Calculated properties

According to r2SCAN+rVV10, a surface Zr atom (bonded to 6 O, and to Cl of the adsorbate; 1.2 Å below the adsorbate-free surface's top heavy atom) beside reacted SiH2Cl2 (split into SiH2 (on O) and 2 × Cl (on Zr)) on hydroxylated monoclinic ZrO2(-111), with 4.5 bridging OH per nm² (coverage 0.75 per nm²) (remark: other products may be lower) has a shortest bond length Zr-O of 2.06 Å, a longest bond length Zr-O of 2.49 Å and a bond length Zr-Cl (to the adsorbate) of 2.60 Å.